We ran r2SCAN ΔSCF on r2SCAN+rVV10 geometries on a C atom (bonded to 3 H and N; one of 8 alike) of intact adsorbed Zr(NMe2)4 on bare TiN(100) (coverage 0.86 per nm²) (remark: not checked against measurements) and found that its initial-state part of the C 1s shift (relative to C bonded to 3 H and N in gaseous Zr(NMe2)4, after adding the adsorbate-free surface's work function) is 0.34 eV.
When gaseous Si(NSi2H6) (name: (disilylamido)silicon) is calculated with ωB97M-V//ωB97X-D3(BJ) (remark: not checked against measurements), the vertical ionisation energy (VIE) is 6.54 eV, the adiabatic ionization energy (AIE) is 6.14 eV, the EA_v is 0.47 eV, the EA (adiabatic) is 0.79 eV and the negative-ion vertical detachment energy is 1.06 eV.
We ran DD-PBE0 on O interstitial defect in amorphous Ga<sub>2</sub>O<sub>3</sub> (at a site where it relaxes in charge state 0 to a peroxide ion, with O–Ga bonds of 1.93 and 2.05 Å on one O and 1.85 and 2.02 Å on the other) (remark: a learned potential made the glass; not checked against measurements, and a related check on crystals missed; one site in one model) and found that its charge-state transition level (0/2-) under the CBM is 2.36 eV and its charge-state transition level (0/2-) referenced to the VBM is 2.61 eV.
We ran hybrid DFT (HSE06) on Zr<sub>5</sub>Sn<sub>3</sub>Se [P6<sub>3</sub>/mcm] (r2SCAN-relaxed structure) and found that its average carrier speed at the Fermi level is 4.46 ×10⁵ m/s.
When the aqueous cleavage of the Si-N bond of Si(NH2)2F-N(SiH3)2 (a cluster model of silicon nitride) by water (3 further explicit waters, in pure water, associative path) is calculated with PBE0-D3(BJ)/SMD//B3LYP-D4 (remark: this method missed its lab check), the Gibbs free energy of the reactant complex relative to the separated reactants at 25 °C is 15.4 kJ mol⁻¹, the free-energy difference at 25 °C (first intermediate, an adduct, minus separated reactants) is 44.3 kJ mol⁻¹, the Gibbs energy ΔG at 25 °C of transition state 2 (3 hydrogen transfers) referenced to infinitely separated reactants is 55.6 kJ mol⁻¹, the Gibbs free energy of the second intermediate (adduct) relative to the separated reactants at 25 °C is -12.4 kJ mol⁻¹, the Gibbs free energy change at 25 °C from the isolated reactants to the third transition state (transfer of hydrogen) is 18.5 kJ mol⁻¹ and the G<sub>rel</sub> of the 3rd intermediate (adduct, T = 25 °C, zero at isolated reactants) is 17.9 kJ mol⁻¹.
We ran DFT (r2SCAN) on cobalt aluminide [Pm-3m] (stretched along [111], otherwise unconstrained) (remark: run without spin, though a magnetic state lies lower at the highest stress) and found that its volume change at 1% tensile strain is 0.6 %, its volume change at 2.5% tensile strain is 1.6 %, its volume change at 5% tensile strain is 3.2 %, its volume change at 7.5% tensile strain is 4.7 %, its volume change at 10% tensile strain is 6.2 % and its volume change at 12.5% tensile strain is 7.6 %.
We ran ωB97M-V//ωB97X-D3(BJ) on the gas-phase abstraction reaction of H atoms with MoF<sub>6</sub> to give MoF<sub>5</sub> and HF (remark: this method missed its lab check on transition metals' reaction enthalpies) and found that its enthalpy of reaction at 298 K is -217.0 kJ mol⁻¹, its molar Gibbs energy change on reaction at 100 °C and a pressure of 1 bar is -243.9 kJ mol⁻¹, its molar Gibbs energy change on reaction at 200 °C and a pressure of 1 bar is -250.5 kJ mol⁻¹, its molar Gibbs energy change on reaction at 300 °C and a pressure of 1 bar is -256.9 kJ mol⁻¹ and its molar Gibbs energy change on reaction at 400 °C and a pressure of 1 bar is -262.9 kJ mol⁻¹.
We ran PBE0-D4//rev-vdW-DF2 on the sublimation Al2(OSiMe3)2H4(s) → Al2(OSiMe3)2H4(g) (2 formula units per primitive cell of the C2/c molecular crystal) (remark: the same calculation in rev-vdW-DF2 missed its lab check on differences between like compounds) and found that its energy of sublimation in the static-lattice approximation is 122.4 kJ mol⁻¹, its approximate solid-to-gas enthalpy change at 298 K (static energy change − 2RT) is 117.5 kJ mol⁻¹ and its D4 contribution to ΔE<sub>sub</sub> (static) is 100.3 kJ mol⁻¹.
We ran DD-PBE0 on r2SCAN geometries on interstitial Ba in amorphous Si<sub>3</sub>N<sub>4</sub> (defect charge 0, ensemble average over cells) (remark: not checked against measurements; a learned potential made the glass; the guest binds to a flaw of the glass in some cells; a lower path may be missing) and found that its barrier for 10 Å migration out of its deepest site is 7.92 eV.
We ran RPBE//r2SCAN+rVV10 on the reaction Rh(hfac)* → Rh(hfac)(g) at the added Rh atom (originally bonded to 3 Rh) on Rh(111) surface with an adatom (surface area of 1.55 nm² per cell) (remark: not checked against measurements; a structure isn't fully relaxed; another spin state is close in energy; its electronic state is in doubt; r2SCAN+rVV10's magnetism here may be an artefact) and found that its E<sub>des</sub> of the etch product is 1.30 eV.
We ran HSE06 ΔSCF on a Zr atom (bonded to 7 O at 2.01 to 2.72 Å; 3.9 Å from the defect's centre; 1.6 Å into the amorphous ZrO2 from the interface) at interstitial H (charge +1; 1.6 Å into the amorphous Al2O3 from the interface) in a stack of bilayer of a-ZrO<sub>2</sub> on top of a-Al<sub>2</sub>O<sub>3</sub> (remark: atoms' shifts narrowly missed their lab check; one small model of the interface) and found that its ΔBE (Zr 3d, same atom, with defect minus without) is 0.31 eV.
We ran r2SCAN on HSE06 geometries on substitutional Os on the Si site in α-quartz silicon dioxide [P3<sub>2</sub>21] (charge +1, spin 1/2, about C2 symmetry, nucleus: Si with 4 O at 1.59 to 1.67 Å, 3.15 Å from the atom with the most spin, mean of 2 alike) (remark: the isotropic part lacks core polarization) and found that its ²⁹Si Fermi contact term is -14.2 MHz and its axial component b of the ²⁹Si hyperfine tensor (A∥ = a + 2b) is -1.61 MHz.
When the electron-induced heterolytic cleavage IrCl(OH) → Ir(OH)⁺ + Cl⁻ in the gas phase is calculated with CCSD(T)//ωB97X-D3(BJ) (remark: not checked against measurements), the thermodynamic threshold energy at 0 K is 9.21 eV.
When the SiON wet-etch step in which H<sub>3</sub>PO<sub>4</sub> cleaves the Si-O bond of the model cluster Si(NH<sub>2</sub>)<sub>3</sub>-OSiH<sub>3</sub> in water (3 additional explicit water molecules, 1 M etchant, associative mechanism) is calculated with r2SCAN-D4/SMD//B3LYP-D4 (remark: this method missed its lab check; probably overstates the barrier, as another protonated group would leave first), the effective activation Gibbs energy at 25 °C (maximum rise above the lowest preceding minimum, reactants and off-path minima included) is 112.5 kJ mol⁻¹ and the decadic logarithm of the Eyring–Polanyi rate per bond in s⁻¹ at 25 °C with etchant at 1 mol dm⁻³ is -6.9.
When an O atom (bonded to 1 In, 1 Ga and 1 Zn; 3.71 Å from the defect) at interstitial H (charge +1; as a hydroxyl; nearest metals Zn at 2.5 Å, In at 2.7 Å, Ga at 2.8 Å, Ga at 3.0 Å and In at 3.1 Å) in amorphous multicomponent oxide with In, Ga and Zn cations in a mole ratio of 3:1:2 is calculated with DFT (r2SCAN) (remark: not checked against measurements; a learned potential made the glass; the structure isn't a minimum in HSE06; without the cell's charged background, about 0.2 eV higher per unit of positive charge; with the core hole its sign may differ), the O 1s XPS binding energy shift (initial-state approximation) referenced to the mean of all O sites in the defect-free film is 0.00 eV and the initial-state O 1s core-level binding energy shift relative to the same atom in the defect-free structure is 0.08 eV.
We ran rev-vdW-DF2 on r2SCAN+rVV10 geometries on the reaction Ta-N + HF → Ta-F + H-N of one molecule with one Ta-N bond in Ta<sub>3</sub>N<sub>5</sub> in the amorphous state (minimum encountered when sampling such bonds) (remark: the same calculation in r2SCAN+rVV10 missed its lab check on reaction energies; a learned potential made the glass; the search is unsure in glasses with a metal; the attacked bond doesn't fully break) and found that its E(product) − E(empty glass) − E(free molecule) is -1.64 eV.